Calculated properties

Task: estimate the DFT (PBEsol) result for CdSiN2 (space group I-42d).
Answer: minimum optical phonon frequency ω_min at the Γ point (imaginary modes negative) 124.5 cm-1, ε_∞ (isotropic average) 5.837, n_avg (long-wavelength limit, mean over directions) 2.416 and extraordinary minus ordinary refractive index -0.071

Task: estimate the PET-MAD-S 1.6 (machine-learned potential) result for KYIn2I5Cl (space group P1).
Answer: minimum optical phonon frequency ω_min at the Γ point (imaginary modes negative) 22.11 cm-1

Q: What does AM05 give for TiPtCuAl (space group F-43m)?
A: The minimum optical phonon frequency ω_min at the Γ point (imaginary modes negative) is 100.0 cm-1.

Q: What does r2SCAN meta-GGA give for Sr2SF2 (space group P-3m1)?
A: The minimum optical phonon frequency ω_min at the Γ point (imaginary modes negative) is 104.4 cm-1, the κ_l,avg (300 K) is 6.028 W/mK, the in-plane (⊥ c) lattice thermal conductivity at 300 K is 5.845 W/mK, the phonon thermal conductivity along the c-axis at 300 K is 6.394 W/mK and the average κ_L at 300 K (isotopically pure) is 6.046 W/mK.